Calculated properties

LaZn₃Sb₃ (P6₃/mmc), 121Sb Mössbauer effect
functional: r2SCAN+rVV10
mean IS (vs. InSb): 1.28 mm/s

Ag₃Sb₃O₆(PO₄)₂ (P2₁/c), 121Sb Mössbauer effect
functional: r2SCAN meta-GGA
mean IS (vs. InSb): 8.72 mm/s

La₄Zn₃Sb₈ (I4̄2m), 121Sb Mössbauer effect
functional: r2SCAN+rVV10
mean IS (vs. InSb): -0.06 mm/s

BaMnSb₂ (I4/mmm), 121Sb Mössbauer effect
functional: r2SCAN+rVV10
mean IS (vs. InSb): 0.00 mm/s

Sr₂Pd₅Sb₃ (Ibam), 121Sb Mössbauer effect
functional: r2SCAN meta-GGA
mean IS (vs. InSb): 1.23 mm/s

C6H18FeHgN4Sb2Se5 (P-1), 121Sb Mössbauer spectrum
functional: r2SCAN+rVV10
mean IS (vs. InSb): -4.38 mm/s

La2Ir3PtSb4 (P-4m2), 121Sb Mössbauer spectrum
functional: r2SCAN meta-GGA
mean IS (vs. InSb): 2.21 mm/s

Sb16Te3 (R-3m), 121Sb Mössbauer spectrum
functional: r2SCAN+rVV10
mean IS (vs. InSb): -3.07 mm/s